{"formula": "Pd5B2", "sg": "No. 15", "xc": "r²SCAN", "relative increase in electrical resistivity with temperature at room temperature [% per K]": 0.38, "77 K resistivity [micro-ohm cm]": 3.1, "electrical resistivity ρ at room temperature of a 8 nm wire oriented along the most favourable of the three axes [micro-ohm cm]": 34, "electronic mean free path λ at room temperature weighted by contribution to the current [nm]": 8.5, "Drude relaxation time at room temperature [fs]": 14, "electron thermal conductivity k_e at room temperature (WF law) [W/(m K)]": 38}
{"formula": "Heusler YPd2Sn", "xc": "PBEsol with spin–orbit coupling", "relative increase in electrical resistivity with temperature at room temperature [% per K]": 0.34, "77 K resistivity [micro-ohm cm]": 23, "electrical resistivity ρ at room temperature of a 8 nm wire oriented along the most favourable of the three axes [micro-ohm cm]": 110, "electronic mean free path λ at room temperature weighted by contribution to the current [nm]": 2.0, "Drude relaxation time at room temperature [fs]": 2.8, "electron thermal conductivity k_e at room temperature (WF law) [W/(m K)]": 7.8}
{"formula": "TiW7", "sg": "No. 229", "xc": "PBEsol with spin–orbit coupling", "relative increase in electrical resistivity with temperature at room temperature [% per K]": 0.37, "77 K resistivity [micro-ohm cm]": 0.79, "electrical resistivity ρ at room temperature of a 8 nm wire oriented along the most favourable of the three axes [micro-ohm cm]": 26, "electronic mean free path λ at room temperature weighted by contribution to the current [nm]": 24, "Drude relaxation time at room temperature [fs]": 26, "electron thermal conductivity k_e at room temperature (WF law) [W/(m K)]": 120}
{"formula": "VSiAs", "sg": "No. 129", "xc": "r²SCAN", "relative increase in electrical resistivity with temperature at room temperature [% per K]": 0.40, "77 K resistivity [micro-ohm cm]": 2.9, "electrical resistivity ρ at room temperature of a 8 nm wire oriented along the most favourable of the three axes [micro-ohm cm]": 76, "electronic mean free path λ at room temperature weighted by contribution to the current [nm]": 19, "Drude relaxation time at room temperature [fs]": 46, "electron thermal conductivity k_e at room temperature (WF law) [W/(m K)]": 26}
{"formula": "SmAuAl", "sg": "No. 62", "xc": "r²SCAN", "relative increase in electrical resistivity with temperature at room temperature [% per K]": 0.35, "77 K resistivity [micro-ohm cm]": 11, "electrical resistivity ρ at room temperature of a 8 nm wire oriented along the most favourable of the three axes [micro-ohm cm]": 49, "electronic mean free path λ at room temperature weighted by contribution to the current [nm]": 3.8, "Drude relaxation time at room temperature [fs]": 7.5, "electron thermal conductivity k_e at room temperature (WF law) [W/(m K)]": 13}
{"formula": "MoRu7", "sg": "No. 187", "xc": "r²SCAN", "relative increase in electrical resistivity with temperature at room temperature [% per K]": 0.38, "77 K resistivity [micro-ohm cm]": 1.4, "electrical resistivity ρ at room temperature of a 8 nm wire oriented along the most favourable of the three axes [micro-ohm cm]": 18, "electronic mean free path λ at room temperature weighted by contribution to the current [nm]": 7.6, "Drude relaxation time at room temperature [fs]": 9.8, "electron thermal conductivity k_e at room temperature (WF law) [W/(m K)]": 56}
{"formula": "ordered TiGe0.5Si0.5", "sg": "No. 11", "xc": "r²SCAN", "relative increase in electrical resistivity with temperature at room temperature [% per K]": 0.40, "77 K resistivity [micro-ohm cm]": 2.5, "electrical resistivity ρ at room temperature of a 8 nm wire oriented along the most favourable of the three axes [micro-ohm cm]": 62, "electronic mean free path λ at room temperature weighted by contribution to the current [nm]": 14, "Drude relaxation time at room temperature [fs]": 37, "electron thermal conductivity k_e at room temperature (WF law) [W/(m K)]": 27}
{"formula": "C15 LaRh2", "sg": "Fd-3m", "xc": "r²SCAN", "relative increase in electrical resistivity with temperature at room temperature [% per K]": 0.35, "77 K resistivity [micro-ohm cm]": 5.3, "electrical resistivity ρ at room temperature of a 8 nm wire oriented along the most favourable of the three axes [micro-ohm cm]": 53, "electronic mean free path λ at room temperature weighted by contribution to the current [nm]": 6.8, "Drude relaxation time at room temperature [fs]": 13, "electron thermal conductivity k_e at room temperature (WF law) [W/(m K)]": 26}
{"formula": "Hf2Ge", "sg": "No. 140", "xc": "r²SCAN", "relative increase in electrical resistivity with temperature at room temperature [% per K]": 0.36, "77 K resistivity [micro-ohm cm]": 4.0, "electrical resistivity ρ at room temperature of a 8 nm wire oriented along the most favourable of the three axes [micro-ohm cm]": 20, "electronic mean free path λ at room temperature weighted by contribution to the current [nm]": 9.6, "Drude relaxation time at room temperature [fs]": 14, "electron thermal conductivity k_e at room temperature (WF law) [W/(m K)]": 31}
{"formula": "SmMgPd", "sg": "No. 189", "xc": "r²SCAN", "relative increase in electrical resistivity with temperature at room temperature [% per K]": 0.35, "77 K resistivity [micro-ohm cm]": 13, "electrical resistivity ρ at room temperature of a 8 nm wire oriented along the most favourable of the three axes [micro-ohm cm]": 53, "electronic mean free path λ at room temperature weighted by contribution to the current [nm]": 3.5, "Drude relaxation time at room temperature [fs]": 7.3, "electron thermal conductivity k_e at room temperature (WF law) [W/(m K)]": 12}
{"formula": "LaIrAs", "sg": "No. 109", "xc": "r²SCAN", "relative increase in electrical resistivity with temperature at room temperature [% per K]": 0.34, "77 K resistivity [micro-ohm cm]": 23, "electrical resistivity ρ at room temperature of a 8 nm wire oriented along the most favourable of the three axes [micro-ohm cm]": 120, "electronic mean free path λ at room temperature weighted by contribution to the current [nm]": 2.1, "Drude relaxation time at room temperature [fs]": 4.7, "electron thermal conductivity k_e at room temperature (WF law) [W/(m K)]": 6.6}
{"formula": "PtSbS", "sg": "No. 198", "xc": "PBEsol with spin–orbit coupling", "relative increase in electrical resistivity with temperature at room temperature [% per K]": 0.36, "77 K resistivity [micro-ohm cm]": 12, "electrical resistivity ρ at room temperature of a 8 nm wire oriented along the most favourable of the three axes [micro-ohm cm]": 120, "electronic mean free path λ at room temperature weighted by contribution to the current [nm]": 5.4, "Drude relaxation time at room temperature [fs]": 9.0, "electron thermal conductivity k_e at room temperature (WF law) [W/(m K)]": 10}
{"formula": "Sr2Pb3", "sg": "No. 127", "xc": "r²SCAN", "relative increase in electrical resistivity with temperature at room temperature [% per K]": 0.34, "77 K resistivity [micro-ohm cm]": 15, "electrical resistivity ρ at room temperature of a 8 nm wire oriented along the most favourable of the three axes [micro-ohm cm]": 81, "electronic mean free path λ at room temperature weighted by contribution to the current [nm]": 3.7, "Drude relaxation time at room temperature [fs]": 5.0, "electron thermal conductivity k_e at room temperature (WF law) [W/(m K)]": 12}
{"formula": "Ho2NiAs2", "sg": "No. 194", "xc": "r²SCAN", "relative increase in electrical resistivity with temperature at room temperature [% per K]": 0.35, "77 K resistivity [micro-ohm cm]": 13, "electrical resistivity ρ at room temperature of a 8 nm wire oriented along the most favourable of the three axes [micro-ohm cm]": 100, "electronic mean free path λ at room temperature weighted by contribution to the current [nm]": 8.0, "Drude relaxation time at room temperature [fs]": 17, "electron thermal conductivity k_e at room temperature (WF law) [W/(m K)]": 11}
{"formula": "SmPdTl", "sg": "No. 189", "xc": "r²SCAN", "relative increase in electrical resistivity with temperature at room temperature [% per K]": 0.34, "77 K resistivity [micro-ohm cm]": 11, "electrical resistivity ρ at room temperature of a 8 nm wire oriented along the most favourable of the three axes [micro-ohm cm]": 37, "electronic mean free path λ at room temperature weighted by contribution to the current [nm]": 4.7, "Drude relaxation time at room temperature [fs]": 8.0, "electron thermal conductivity k_e at room temperature (WF law) [W/(m K)]": 14}
{"formula": "WPt", "sg": "Pmma", "xc": "PBEsol with spin–orbit coupling", "relative increase in electrical resistivity with temperature at room temperature [% per K]": 0.36, "77 K resistivity [micro-ohm cm]": 3.2, "electrical resistivity ρ at room temperature of a 8 nm wire oriented along the most favourable of the three axes [micro-ohm cm]": 17, "electronic mean free path λ at room temperature weighted by contribution to the current [nm]": 5.6, "Drude relaxation time at room temperature [fs]": 10, "electron thermal conductivity k_e at room temperature (WF law) [W/(m K)]": 35}
{"formula": "ZrSi2", "sg": "No. 62", "xc": "r²SCAN", "relative increase in electrical resistivity with temperature at room temperature [% per K]": 0.40, "77 K resistivity [micro-ohm cm]": 2.8, "electrical resistivity ρ at room temperature of a 8 nm wire oriented along the most favourable of the three axes [micro-ohm cm]": 73, "electronic mean free path λ at room temperature weighted by contribution to the current [nm]": 19, "Drude relaxation time at room temperature [fs]": 29, "electron thermal conductivity k_e at room temperature (WF law) [W/(m K)]": 26}
{"formula": "La2IrAu3Ge4", "sg": "No. 99", "xc": "PBEsol with spin–orbit coupling", "relative increase in electrical resistivity with temperature at room temperature [% per K]": 0.35, "77 K resistivity [micro-ohm cm]": 6.3, "electrical resistivity ρ at room temperature of a 8 nm wire oriented along the most favourable of the three axes [micro-ohm cm]": 40, "electronic mean free path λ at room temperature weighted by contribution to the current [nm]": 6.4, "Drude relaxation time at room temperature [fs]": 9.3, "electron thermal conductivity k_e at room temperature (WF law) [W/(m K)]": 24}
{"formula": "LuHCl", "sg": "R-3m", "xc": "r²SCAN", "relative increase in electrical resistivity with temperature at room temperature [% per K]": 0.37, "77 K resistivity [micro-ohm cm]": 17, "electrical resistivity ρ at room temperature of a 8 nm wire oriented along the most favourable of the three axes [micro-ohm cm]": 110, "electronic mean free path λ at room temperature weighted by contribution to the current [nm]": 11, "Drude relaxation time at room temperature [fs]": 22, "electron thermal conductivity k_e at room temperature (WF law) [W/(m K)]": 7.8}
{"formula": "Ag3BiSe4", "sg": "No. 121", "xc": "PBEsol with spin–orbit coupling", "relative increase in electrical resistivity with temperature at room temperature [% per K]": 0.34, "77 K resistivity [micro-ohm cm]": 28, "electrical resistivity ρ at room temperature of a 8 nm wire oriented along the most favourable of the three axes [micro-ohm cm]": 140, "electronic mean free path λ at room temperature weighted by contribution to the current [nm]": 2.7, "Drude relaxation time at room temperature [fs]": 7.1, "electron thermal conductivity k_e at room temperature (WF law) [W/(m K)]": 5.9}
{"formula": "SrPd2SnSi", "sg": "No. 129", "xc": "PBEsol with spin–orbit coupling", "relative increase in electrical resistivity with temperature at room temperature [% per K]": 0.35, "77 K resistivity [micro-ohm cm]": 6.2, "electrical resistivity ρ at room temperature of a 8 nm wire oriented along the most favourable of the three axes [micro-ohm cm]": 37, "electronic mean free path λ at room temperature weighted by contribution to the current [nm]": 5.7, "Drude relaxation time at room temperature [fs]": 7.3, "electron thermal conductivity k_e at room temperature (WF law) [W/(m K)]": 24}
{"formula": "C15 HoAl2", "xc": "r²SCAN", "relative increase in electrical resistivity with temperature at room temperature [% per K]": 0.38, "77 K resistivity [micro-ohm cm]": 4.4, "electrical resistivity ρ at room temperature of a 8 nm wire oriented along the most favourable of the three axes [micro-ohm cm]": 55, "electronic mean free path λ at room temperature weighted by contribution to the current [nm]": 6.3, "Drude relaxation time at room temperature [fs]": 10, "electron thermal conductivity k_e at room temperature (WF law) [W/(m K)]": 22}
{"formula": "Cu2GeTe3", "sg": "No. 44", "xc": "PBEsol with spin–orbit coupling", "relative increase in electrical resistivity with temperature at room temperature [% per K]": 0.35, "77 K resistivity [micro-ohm cm]": 15, "electrical resistivity ρ at room temperature of a 8 nm wire oriented along the most favourable of the three axes [micro-ohm cm]": 140, "electronic mean free path λ at room temperature weighted by contribution to the current [nm]": 13, "Drude relaxation time at room temperature [fs]": 29, "electron thermal conductivity k_e at room temperature (WF law) [W/(m K)]": 9.8}
{"formula": "LaAgSb2", "sg": "P4/nmm", "xc": "PBEsol with spin–orbit coupling", "relative increase in electrical resistivity with temperature at room temperature [% per K]": 0.35, "77 K resistivity [micro-ohm cm]": 5.7, "electrical resistivity ρ at room temperature of a 8 nm wire oriented along the most favourable of the three axes [micro-ohm cm]": 46, "electronic mean free path λ at room temperature weighted by contribution to the current [nm]": 9.5, "Drude relaxation time at room temperature [fs]": 11, "electron thermal conductivity k_e at room temperature (WF law) [W/(m K)]": 26}